compound  case  functional  remark  result
amorphous SiO2 with 4.1 OH/nm²  band of the O-H stretch of hydrogen-bonded OH bonded to Si (one mode per cell) at the reacting site before the step O-H* + O-Ru(EtCp)* → (O)2Ru* + EtCpH (earlier: Ru(EtCp)(dmpd) binds at O-H and loses dmpd as Hdmpd; dmpd = 2,4-dimethylpentadienyl), computational cell 1.5 nm² in area  rev-vdW-DF2  not checked against measurements; one small patch, and a learned potential made the glass  infrared intensity (per cell, field normal to the surface) 18 km/mol
OH/Si(111) at 1 ML coverage (one OH atop each surface Si)  band of the symmetric C-H stretch of CH3 bonded to Si (3 modes per cell) at the reacting site after the step O-H* + SiMe3(NMe2) → O-SiMe3* + HNMe2, computational cell 1.2 nm² in area  r2SCAN+rVV10  not checked against measurements; an idealized termination; the product may have lower forms  infrared intensity (per cell, field normal to the surface) 11 km/mol
bare Mo(110)  band of the antisymmetric C-H stretch of CH3 bonded to N (2 modes per cell) at the reacting site after the step NMe2* → MeN=CH2* + H* (earlier: NMe2 is adsorbed alone), 1.1 nm² cell  GGA-PBEsol  not checked against measurements; the product may have lower forms  infrared intensity (per cell, field normal to the surface) 3.8 km/mol
a-Si3N4 with 4.3 NH2 sites/nm² and 4.3 NH sites/nm²  band of the C-H stretch of CH3 bonded to N (the 2nd highest in wavenumber of 3 such; one mode per cell) at the reacting site after the step N-H* + Hf(NMe2)4 → N-Hf(NMe2)3* + HNMe2, computational cell 1.2 nm² in area  GGA-PBEsol  not checked against measurements; one small patch, and a learned potential made the glass; the product may have lower forms; rough, from few k-points  infrared intensity (per cell, summed over both in-plane directions) 60 km/mol
bare monoclinic HfO2(-111)  band of the Mo-O stretch of O bonded to Hf and Mo (one mode per cell) at the reacting site after the step MoCl5 → MoCl4* + Cl*, 1.3 nm² cell  r2SCAN+rVV10  not checked against measurements; the product may have lower forms  infrared intensity (per cell, field normal to the surface) 57 km/mol